| Compound | Symmetry | Case | Theory | Result |
|---|---|---|---|---|
| Sn2SeTe | - | isolated sheet | evGW0@r²SCAN | computed band gap 1.7 eV |
| LiNbRhAl | F-43m | - | GGA-PBEsol | lowest zone-centre optic mode frequency (negative when imaginary) 213.0 1/cm |
| LiLuO2 | I41/amd | +1.5% biaxial strain in the (110) plane, other dimensions held | HSE | computed band gap 5.6 eV |
| tetragonal zinc cadmium sulfide (ZnCd3S4) | I-42m, tetragonal | - | HSE | crystallographic density D_x 4.589 g/cm3; mean distance to the closest neighbouring atom 2.432 angstrom; cell parameter a 5.775 angstrom; length of lattice vector c 11.52 angstrom; average Zn-site bond length (4 nearest neighbors) 2.363 angstrom |